Computed values

Task: estimate the r²SCAN on HSE06 geometries result for a vacancy of In in InGaZnO4 (P2/m) (Ga and Zn ordered in rows, charge -2, spin 1/2, on the In site with 6 O at a mean 2.19 Å, about Cs symmetry, nucleus: Ga with 5 O at 1.87 to 2.19 Å, 3.7 Å from the atom with the most spin, mean of 2 alike).
Answer: nuclear quadrupole coupling constant (NQCC) of gallium-69 9.68 MHz and Voronoi spin population of the atom -0.001 electrons

Q: What does r²SCAN+rVV10 give for the reaction W(CO)6 → W(CO)5* + CO (neutral ligand's displacement) on SiO₂(101) surface (α-cristobalite) bearing 4.9 OH/nm² as single silanols (1.63 nm² cell)?
A: The ZPE(TS) − ZPE(adsorbed state) is -0.04 eV, the zero-point energy correction to the transition-state energy relative to the separated reactants is -0.02 eV, the ZPE shift of the initial-state adsorption energy (before reaction) is 0.02 eV and the difference in zero-point energy between the separated products and the separated reactants (products minus reactants) is -0.05 eV.